Simulation summary

Q: What does PBE0-D3(BJ)//ωB97X-D3(BJ) give for the gas-phase dissociative electron attachment e⁻ + BCl2(Me-amd) → BCl2⁻ + Me-amd (Me-amd: N,N'-dimethylacetamidinato) (remark: not checked against measurements)?
A: The thermochemical reaction threshold ΔE(0 K) is 4.08 eV.

Task: estimate the B2GP-PLYP-D3(BJ)//ωB97X-D3(BJ) result for the electron-induced ion-pair dissociation of gaseous CH2CN into CH2⁺ and CN⁻ (parent molecule: cyanomethyl radical) (remark: not checked against measurements).
Answer: thermochemical reaction threshold ΔE(0 K) 12.26 eV

Task: estimate the ωB97M-V//ωB97X-D3(BJ) result for the SnCl2(OH)⁺ + OH + 2e⁻ channel in electron ionization of gas-phase SnCl2(OH)2 (remark: not checked against measurements).
Answer: thermochemical reaction threshold ΔE(0 K) 12.13 eV

Q: What does ωB97M-V//ωB97X-D3(BJ) give for the gas-phase dissociative ionization e⁻ + ZnMe(NEtMe) → ZnMe⁺ + NEtMe + 2 e⁻ (remark: not checked against measurements)?
A: The thermochemical reaction threshold ΔE(0 K) is 10.24 eV.

Task: estimate the ωB97M-V//ωB97X-D3(BJ) result for the gas-phase dissociative electron attachment e⁻ + SiH2Me → SiHMe⁻ + H (remark: not checked against measurements).
Answer: thermochemical reaction threshold ΔE(0 K) 2.15 eV

Task: estimate the PBE0-D3(BJ)//ωB97X-D3(BJ) result for the gas-phase dissociative ionization e⁻ + SiMe2(NiPr2) → SiMe2⁺ + NiPr2 + 2 e⁻ (remark: not checked against measurements).
Answer: thermochemical reaction threshold ΔE(0 K) 10.41 eV

Task: estimate the B2GP-PLYP-D3(BJ)//ωB97X-D3(BJ) result for the gas-phase dissociative ionization e⁻ + Ga(O)Me → GaO⁺ + CH3 + 2 e⁻ (remark: not checked against measurements).
Answer: thermochemical reaction threshold ΔE(0 K) 12.95 eV

Q: What does CCSD(T)//ωB97X-D3(BJ) give for WCl⁺ formation from gas-phase WClBr (e⁻ + WClBr → WCl⁺ + Br + 2e⁻) (remark: not checked against measurements; a ground state's spin is unsure)?
A: The thermochemical reaction threshold ΔE(0 K) is 11.77 eV.

Q: What does ωB97M-V//ωB97X-D3(BJ) give for the electron-attachment-induced fragmentation of vapor-phase SiFClI into SiClI⁻ and neutral F (remark: not checked against measurements)?
A: The thermochemical reaction threshold ΔE(0 K) is 3.12 eV.

Q: What does B2GP-PLYP-D3(BJ)//ωB97X-D3(BJ) give for dissociative electron ionisation of an isolated GaOBr molecule giving neutral GaBr, O⁺ and 2 outgoing electrons (remark: not checked against measurements)?
A: The thermochemical reaction threshold ΔE(0 K) is 16.84 eV.

Q: What does PBE0-D3(BJ)//ωB97X-D3(BJ) give for the gas-phase ion-pair formation e⁻ + SiCl(NMe2) → Si(NMe2)⁺ + Cl⁻ + e⁻ (remark: not checked against measurements)?
A: The thermochemical reaction threshold ΔE(0 K) is 7.47 eV.

Task: estimate the PBE0-D3(BJ)//ωB97X-D3(BJ) result for the gas-phase dissociative ionization e⁻ + Sn(OtBu)3 → Sn(OtBu)2⁺ + OtBu + 2 e⁻ (remark: not checked against measurements).
Answer: thermochemical reaction threshold ΔE(0 K) 9.67 eV

Task: estimate the PBE0-D3(BJ)//ωB97X-D3(BJ) result for the gas-phase ion-pair formation e⁻ + BMe2(OSiH3) → BMe2⁺ + SiH3O⁻ + e⁻ (remark: not checked against measurements).
Answer: thermochemical reaction threshold ΔE(0 K) 9.22 eV

Q: What does B2GP-PLYP-D3(BJ)//ωB97X-D3(BJ) give for electron-impact ion-pair formation from gas-phase SnH3F giving SnH3⁺ and F⁻ (remark: not checked against measurements)?
A: The thermochemical reaction threshold ΔE(0 K) is 9.20 eV.

Q: What does r²SCAN-D4//ωB97X-D3(BJ) give for the gas-phase ion-pair formation e⁻ + SnH(OMe)3 → Sn(OMe)3⁺ + H⁻ + e⁻ (remark: not checked against measurements)?
A: The thermochemical reaction threshold ΔE(0 K) is 9.76 eV.

Task: estimate the ωB97M-V//ωB97X-D3(BJ) result for dissociative electron ionisation of an isolated InFBr2 molecule giving neutral InBr2, F⁺ and 2 outgoing electrons (remark: not checked against measurements).
Answer: thermochemical reaction threshold ΔE(0 K) 21.90 eV